{"formula": "tetragonal Cs₂SrZnBr₆", "sg": "I4/m", "xc": "PBE", "remark": "doubtful", "reciprocal of the direction-averaged inverse hole effective mass [m_0]": 1.580}
{"formula": "cubic BeY₃PS₄", "sg": "P4̄3m", "case": "on the lattice of BeSc3PS4", "xc": "PBE", "static dielectric constant": 10.5}